At the RPBE//rev-vdW-DF2 level, ZrI4* + AlI3* → AlI4* + ZrI3* on the Al-terminated (110) surface of D0₂₃ ZrAl3 (remark: the path's real top is probably higher; only an estimate, as no saddle converged; further bonds break past the saddle) shows a ΔE‡ from the separately adsorbed reactants of 1.03 eV.
At the RPBE//rev-vdW-DF2 level, the Langmuir–Hinshelwood step IrF6* + B* → IrF5* + BF* on the (211) surface of Ir precovered with 3.7 B per nm² (1.09 nm² cell) (remark: the barrier may be too high, as the path starts above the reactants' lowest state) shows a ΔE‡ from the separately adsorbed reactants of 0.65 eV.
According to r2SCAN+rVV10//rev-vdW-DF2, the reaction Ru(dmbd)(CO)3* + O* → Ru(CH3C(CH2)C(CH2)CH2)(CO)3* + OH* on Ru(10-15) precovered with 5.9 O per nm² (1.69 nm² cell, dmbd: 2,3-dimethylbutadiene) (remark: the same calculation in rev-vdW-DF2 missed its lab check on clean surfaces' barriers; the search may have missed a lower arrangement of the layer) has a ΔE‡ from the separately adsorbed reactants of 1.60 eV.
At the rev-vdW-DF2 level, the Rh(CH2CHCH2)3 + H → Rh(CH2CHCH2)2 + CH3CHCH2 reaction with all species adsorbed on Rh(100) (remark: this method missed its lab check; a bond is so stretched that an adsorbate may be little more than its pieces; the saddle is only one stage's, and another may be higher; the barrier may be far too high, as the path may not begin at the reactant's lowest pose; the path may not begin at the reactant's pose; DFT didn't follow the whole path; the saddle is mainly another motion than the bond's breaking) shows a ΔE‡ from the separately adsorbed reactants of 1.10 eV.
According to RPBE//rev-vdW-DF2, the reaction Ti(N(CH3)2)3(Cp)* + H* → Ti(N(CH3)2)3* + CpH* on Si/Ti-terminated C54-TiSi2(131) (axes a < b < c) (remark: an adsorbate's ring lies on the surface, and has nearly left its metal; only an estimate, as no saddle converged) has a ΔE‡ from the separately adsorbed reactants of 0.38 eV.
According to rev-vdW-DF2, the reaction between surface-bound Al(CH3) and H that leaves Al and CH4 adsorbed on a Ni2Al3(10-11) surface terminated by aluminum (remark: this method missed its lab check) has a ΔE‡ from the separately adsorbed reactants of 1.81 eV.
According to r2SCAN+rVV10//rev-vdW-DF2, the reaction Cu(CH3)* + H* → Cu* + CH4* on Al/Cu-terminated θ-CuAl2(101) (remark: the same calculation in rev-vdW-DF2 missed its lab check) has a ΔE‡ from the separately adsorbed reactants of 1.40 eV.
According to optB88-vdW//rev-vdW-DF2, MoI4* + Si* → MoI3* + SiI* on Si-terminated tetragonal MoSi2(112) with a Si precoverage of 16.9 per nm² (1.24 nm² cell) (remark: the same calculation in rev-vdW-DF2 missed its lab check on clean surfaces' barriers; the surface itself rearranges; the layer rearranges into a lower form than its reference; the layer has a lower arrangement that the search missed; the barrier may be too high, as the path starts above the reactants' lowest state) has a ΔE‡ from the separately adsorbed reactants of 1.24 eV.
At the RPBE//rev-vdW-DF2 level, the reaction MoO2Br2* + Si* → MoO2Br* + SiBr* on Mo(321) precovered with 5.4 Si per nm² (1.11 nm² cell) (remark: it may split as it lands) shows a ΔE‡ from the separately adsorbed reactants of 0.61 eV.
At the RPBE//rev-vdW-DF2 level, the reaction HfNF* + H* → HfN* + HF* on Hf/N-terminated HfN(100) (remark: freeing the products takes more than this barrier; a lower minimum lies just before the saddle; only an estimate, as no saddle converged; a reactant or product has no intact minimum) shows a ΔE‡ from the separately adsorbed reactants of 2.75 eV.
At the rev-vdW-DF2 level, the reaction H2* + O* → OH* + H* on Si-terminated Mo3Si(110) precovered with 14.8 Si per nm² (1.35 nm² cell) (remark: this method missed its lab check on clean surfaces' barriers; the surface itself rearranges; the layer has a lower arrangement that the search missed; the barrier may be too high, as the path starts above the reactants' lowest state; a lower path, on which other bonds change too, may exist) shows a ΔE‡ from the separately adsorbed reactants of 2.00 eV and an Ea,rev (from separately adsorbed products) of 1.49 eV.